Computed values

| compound | symmetry | method | remark | average electron effective mass [m0] |
|---|---|---|---|---|
| Y4Te3Se4 | C2/m | LDA | doubtful | 0.40 |
| Be2S2Se3TeZn4 | C2 | GLLB-SC | - | 0.19 |
| KLi2As | R-3m | r²SCAN | - | 0.24 |
| As2HgLi2Mg | P-4m2 | r²SCAN | - | 0.07 |